Compound, Space group, System, Functional, Remark, Result
RuCuZn2, "Fm-3m, No. 225", "(110) facet, 6.2 Å film", rev-vdW-DF2, "doubtful: the average over energy may be far from the value at the Fermi level itself, and can even change the other way", density of states within about 0.2 eV of the Fermi level 0.714 states/eV per atom
MgPd2Zn, "P4/mmm, No. 123", -, vdW-DF3-opt1, -, density of states within about 0.2 eV of the Fermi level 0.268 states/eV per atom; mean Fermi velocity 9.131 10⁵ m/s
Sc3NiC4, Immm, "(100) surface, 5.1 Å film", r2SCAN, -, density of states within about 0.2 eV of the Fermi level 0.609 states/eV per atom
Hf2WSi2, P4/mbm, -, HISS, -, density of states within about 0.2 eV of the Fermi level 0.223 states/eV per atom